{"formula": "Lu3CuS3Te2", "sg": "P-62m", "xc": "PBE", "density ρ [g cm⁻³]": 4.762, "average nearest-neighbour interatomic distance [Å]": 2.483, "unit cell dimension a [Å]": 9.380, "c-axis length [Å]": 4.301, "average Lu-site bond length (2 nearest neighbors) [Å]": 2.517}
{"formula": "PbTiO2Se", "sg": "P4/mmm", "xc": "PBE", "density ρ [g cm⁻³]": 7.213, "average nearest-neighbour interatomic distance [Å]": 2.295, "unit cell dimension a [Å]": 4.013, "c-axis length [Å]": 5.232, "average Se-site bond length (6 nearest neighbors) [Å]": 2.764}
{"formula": "CuAlSn2P4", "sg": "I-4", "xc": "PBEsol", "density ρ [g cm⁻³]": 4.294, "average nearest-neighbour interatomic distance [Å]": 2.347, "unit cell dimension a [Å]": 5.582, "c-axis length [Å]": 11.22, "average Al-site bond length (4 nearest neighbors) [Å]": 2.383}
{"formula": "PbBiGaTe4", "sg": "I-4m2", "xc": "r2SCAN", "density ρ [g cm⁻³]": 6.837, "average nearest-neighbour interatomic distance [Å]": 2.913, "unit cell dimension a [Å]": 6.271, "c-axis length [Å]": 12.30, "average Ga-site bond length (6 nearest neighbors) [Å]": 2.996}
{"formula": "GeBiSbS4", "sg": "R3m", "xc": "rev-vdW-DF2", "density ρ [g cm⁻³]": 5.526, "average nearest-neighbour interatomic distance [Å]": 2.580, "unit cell dimension a [Å]": 3.532, "c-axis length [Å]": 44.36, "average distance from the S site to its first coordination shell [Å]": 2.912}
{"formula": "Ga6PSb5", "sg": "Cm", "xc": "r2SCAN", "density ρ [g cm⁻³]": 5.369, "average nearest-neighbour interatomic distance [Å]": 2.556, "unit cell dimension a [Å]": 15.82, "b lattice parameter [Å]": 4.244, "c-axis length [Å]": 10.14, "conventional-cell β [°]": 106.0}
{"formula": "KLaHf2O6", "sg": "Fm-3m", "xc": "PBE", "density ρ [g cm⁻³]": 7.449, "average nearest-neighbour interatomic distance [Å]": 2.235, "unit cell dimension a [Å]": 8.256, "minimum distance from Hf to any other atom [Å]": 2.064}
{"formula": "Ca2TaSnO6", "sg": "P4/mmm", "xc": "LDA", "density ρ [g cm⁻³]": 6.244, "average nearest-neighbour interatomic distance [Å]": 2.151, "unit cell dimension a [Å]": 5.642, "c-axis length [Å]": 3.975, "average Ca-site bond length (12 nearest neighbors) [Å]": 2.818}
{"formula": "AlSb", "sg": "P63/mmc", "xc": "PBEsol", "density ρ [g cm⁻³]": 5.357, "average nearest-neighbour interatomic distance [Å]": 2.847, "unit cell dimension a [Å]": 4.086, "c-axis length [Å]": 6.377, "minimum distance from Al to any other atom [Å]": 2.847, "observed": "AlSb (cubic, F-43m): density 4.26 g/cm³ (298 K)"}
{"formula": "TaZrSe4", "sg": "P2/m", "xc": "PBE+D3(BJ)", "density ρ [g cm⁻³]": 7.281, "average nearest-neighbour interatomic distance [Å]": 2.615, "unit cell dimension a [Å]": 6.062, "b lattice parameter [Å]": 3.566, "c-axis length [Å]": 6.203, "conventional-cell β [°]": 90.10}
{"formula": "La2YAlO6", "sg": "P3m1", "xc": "PBE", "density ρ [g cm⁻³]": 5.678, "average nearest-neighbour interatomic distance [Å]": 2.200, "unit cell dimension a [Å]": 3.731, "c-axis length [Å]": 11.88, "average Al-site bond length (4 nearest neighbors) [Å]": 2.065}
{"formula": "strontium zirconium trioxide", "sg": "Cmcm", "xc": "PBE", "density ρ [g cm⁻³]": 5.318, "average nearest-neighbour interatomic distance [Å]": 2.207, "unit cell dimension a [Å]": 8.227, "b lattice parameter [Å]": 8.310, "c-axis length [Å]": 8.289, "average Zr-site bond length (6 nearest neighbors) [Å]": 2.109, "observed": "SrZrO3 (Pnma): density 5.48 g/cm³"}